Simulation summary

Task: estimate the PBEsol result for S substituting for O in Ba2ScAsO6 (space group Fm-3m) (1 in 24).
Answer: substitution energy 4.32 eV

Task: estimate the DD-r²SCANH result for a neutral In-on-Se antisite (3-fold site) in YInSe2 (space group R3m) (28-atom cell) (remark: doubtful).
Answer: net spin moment of the cell 0.252 μB and largest spin moment on one atom 0.025 μB

Task: estimate the HSE06 result for In2Ga3As3Sb2 (space group Imm2).
Answer: calculated smallest direct gap 0.206 eV

Q: What does HSE06 give for a (100) film of SrIn2Bi (about 10 Å thick (on the ordered crystal's own axes), with Tl for the outermost In) (remark: doubtful)?
A: The density of states within about 0.2 eV of the Fermi level is 0.310 states/eV per atom.

Task: estimate the optPBE-vdW result for the (1 0 0) facet of tetragonal CaCo2As2 (space group P4/nmm) (6.1 Å film).
Answer: magnetic moment 0.00 μB/atom

Task: estimate the HSE06 result for tetragonal Sr2Ti2O5 (space group P4/mmm).
Answer: density of states within about 0.4 eV of the Fermi level 0.207 states/eV per atom

Task: estimate the HSE06 result for Sn substituting for Hf in Ti3HfCN3 (space group Pm-3m) (1 in 4).
Answer: substitution energy 6.69 eV

Task: estimate the r2SCAN result for S substituting for Se (site 1 of 3) in MgCu2SiSe4 (space group Pmn21) (1 in 16).
Answer: lattice constant a 7.934 Å, lattice constant b 6.745 Å, lattice constant c 6.498 Å, mean distance from the doped site to its 4 nearest neighbours 2.306 Å and change in volume per atom -1.037 %

Q: What does r2SCAN give for the Cl(S) defect (site 3 of 3) in monoclinic RbTlS5 (space group Cm) (1 in 20)?
A: The net spin moment of the cell is 1 μB and the largest spin moment on one atom is 0.205 μB.

Task: estimate the r²SCAN+D3(BJ)+SOC result for a neutral Te vacancy (site 1 of 2) in Zn4SeTe3 (space group Pmm2) (32-atom cell, from the pure elements) (remark: doubtful: it includes the strain energy of another functional's geometry).
Answer: formation energy 3.61 eV

Q: What does HSE06 give for the neutral As(P) defect (site 2 of 2) in monoclinic Ga7P2As5 (space group Cm) (28-atom cell, from the pure elements) (remark: doubtful: it includes the strain energy of another functional's geometry)?
A: The formation energy is 0.11 eV.

Q: What does N12 give for the (1 1 0) facet of monoclinic distrontium diphosphate (Sr2P2O7) (space group C2/m) (17.0 Å film) (remark: doubtful: it includes the strain energy of another functional's geometry)?
A: The surface energy is 0.49 J/m2.

Q: What does PET-OMat-S (machine-learned potential) give for the (0 1 0) facet of monoclinic ordered AlAs0.4Sb0.6 (space group Cm) (8.4 Å film)?
A: The surface energy is 0.57 J/m2.

Task: estimate the LDA result for the (010) surface of SnZrS3 (space group Pnma) (5.5 Å film).
Answer: ionization potential 5.90 eV

Task: estimate the optPBE-vdW result for the (10-10) facet of hexagonal La3RhAl3Sn2 (space group P-62m) (19.3 Å film) (remark: doubtful: it includes the strain energy of another functional's geometry).
Answer: surface energy 0.89 J/m2

Q: What does LDA give for the (1 0 0) facet of tetragonal Y4Al2O (space group I4/mmm) (9.1 Å film)?
A: The work function is 3.14 eV.

Task: estimate the PBEsol result for the Li(Mg) defect (site 1 of 3) in monoclinic ordered Mg0.75Zn0.25O (space group Cm) (1 in 12).
Answer: substitution energy 3.58 eV

Task: estimate the PBEsol result for monoclinic Zn3HgSSe3 (space group Pm).
Answer: shear modulus (Hill average) 24.25 GPa, Young's modulus (Hill average) 64.44 GPa, Poisson's ratio (Hill average) 0.329, longitudinal speed of sound in a polycrystal 3.985 km/s, transverse speed of sound in a polycrystal 2.012 km/s and elastic Debye temperature 235.9 K

Q: What does LDA give for a neutral Pt vacancy (site 2 of 3) in Y2Pt4CuGe3 (space group P-4m2) (30-atom cell)?
A: The density of states within about 0.4 eV of the Fermi level is 0.536 states/eV per atom.

Task: estimate the PBEsol result for the (11-20) facet of trigonal Ba6Pd2Zn (space group P-31m) (3.9 Å film).
Answer: work function 2.32 eV

Q: What does MS2 give for rhombohedral US2Cl2 (space group R-3m)?
A: The electron effective mass is 5.10 m_e.

Q: What does HSE06 give for a film, in (001) orientation, of ordered Sc0.6Ga0.4N (about 8 Å thick ({110} on the underlying cubic axes), with Sb for the outermost N)?
A: The calculated band gap is 0.00 eV.

Q: What does r²SCAN+D3(BJ)-ATM give for a neutral Sc vacancy (site 2 of 3) in Sc3InGaN5 (space group R3m) (40-atom cell, from the pure elements) (remark: doubtful: it includes the strain energy of another functional's geometry)?
A: The formation energy is 10.54 eV.

When NpAs2 (P4/nmm) is measured, the ordered moment is 1.45 μB (single crystal, for Np, ferromagnetic phase below 18 K, moments along c, neutron diffraction).
Q: What does OFR2 give for tetragonal neptunium diarsenide (NpAs2) (space group P4/nmm)?
A: The density of states within about 0.2 eV of the Fermi level is 1.021 states/eV per atom, the spin polarisation near the Fermi level is 69.11 % and the largest spin moment on one atom is 2.969 μB.